Computed values

monoclinic SrCa3Ru2Ga2 (space group Cm, no. 8) by DFT-r2SCAN -> shortest Ru–neighbor distance in the first coordination shell 2.439 Å, largest Ru–ligand distance in the first coordination shell 2.446 Å
monoclinic Ru2CuAl6 (space group C2/c, no. 15) by DFT-r2SCAN -> shortest Ru–neighbor distance in the first coordination shell 2.502 Å, largest Ru–ligand distance in the first coordination shell 2.519 Å